PBEsol gives a sheet of LiC12 a work function φ of 3.42 eV.

LDA gives a sheet of TiS2 (remark: doubtful) a work function φ of 5.94 eV.

LDA predicts that a free-standing 2D crystal of NbW$_2$S$_6$ has a work function φ of 6.00 eV.

r²SCAN predicts that a sheet of NbSe2 has a work function φ of 5.69 eV.

PBEsol predicts that a free-standing 2D crystal of MoTaS$_2$Te$_2$ has a work function φ of 4.49 eV.

BLYP predicts that a sheet of Fe2STe (remark: doubtful) has a work function φ of 4.06 eV.

PBE predicts that a sheet of TiSSe (remark: doubtful) has a work function φ of 5.46 eV.

PBEsol predicts that a free-standing 2D crystal of NbZrS$_2$Te$_2$ (under an in-plane biaxial strain of +1.2%) has a work function φ of 4.76 eV.

PBEsol gives a free-standing 2D crystal of Nb$_2$MoReSeS$_7$ (under an in-plane biaxial strain of +3%) (remark: doubtful) a work function φ of 5.52 eV.

PBEsol gives a free-standing 2D crystal of VMoS$_2$Se$_2$ (remark: doubtful) a work function φ of 4.83 eV.

LDA predicts that a free-standing 2D crystal of SbVN$_2$Cl$_2$ has a work function φ of 5.91 eV.

PBE predicts that a free-standing 2D crystal of Mo$_2$TaS$_5$Se (remark: doubtful) has a work function φ of 5.59 eV.

PBE gives a sheet of TaMoSe4 a work function φ of 5.41 eV.

optB88-vdW predicts that a sheet of HfSeTe has a work function φ of 5.05 eV.

LDA gives a free-standing 2D crystal of HfNbSeSTe$_2$ a work function φ of 4.97 eV.

revPBE gives a sheet of ZnSiTe3 (remark: doubtful) a work function φ of 4.58 eV.

PBE predicts that a sheet of NbOSe (remark: doubtful) has a work function φ of 5.34 eV.

PBEsol gives a sheet of Hf2TiSe6 (+1% uniaxial strain in its plane, at right angles to a shortest lattice vector) a work function φ of 5.26 eV.

PBE gives a free-standing 2D crystal of MgSiSe$_3$ (remark: doubtful) a work function φ of 6.20 eV.

HSE06 predicts that a sheet of SiTe2 (remark: doubtful: this k-mesh is coarse for a metal) has a work function φ of 4.93 eV.

PBE gives a free-standing 2D crystal of TiSnSe$_4$ (under an in-plane biaxial strain of +2%) a work function φ of 5.90 eV.

LDA predicts that a free-standing 2D crystal of SnP$_5$ has a work function φ of 5.05 eV.

RPBE gives a free-standing 2D crystal of ZrSnSe$_4$ (under an in-plane biaxial strain of +2%) a work function φ of 5.84 eV.

PBEsol gives a free-standing 2D crystal of HfSnS$_2$Se$_2$ a work function φ of 6.11 eV.